Computed values

single Mg atom on freestanding 1T-HfSe2 monolayer with two Se vacancies at nearest sites on opposite faces, relaxed adsorption geometry
functional: r2SCAN+rVV10
remark: the spin state depends on the k-mesh
Hirshfeld moment of Mg: 0.00 μB
net spin moment: 0.0 μB